r2SCAN+D3(BJ) run on monoclinic HfSe3TaTe [No. 6], neutral Se vacancy (site 5 of 6), periodic cell with 24 atoms finished: average outward relaxation of the first-neighbor shell around the defect = 0.369 Å, largest displacement of a host atom = 0.481 Å